compound  space group  method  mean distance from the Fe site to its 6 nearest neighbours [Å]
ordered FeI2.5Br0.5  No. 8  r²SCAN+rVV10  2.730
FeTe4Ti2  No. 12  r2SCAN  2.616
Fe3PdTe8  No. 12  PBEsol  2.542
Cu2Fe2O6Te  No. 12  r2SCAN  2.103